compound	symmetry	case	theory	DOS near E_F (about ±0.2 eV) [states/eV per atom]
hexagonal Li2AgP (0001)	P6_3/mmc	15.3 Å film	PBEsol	0.075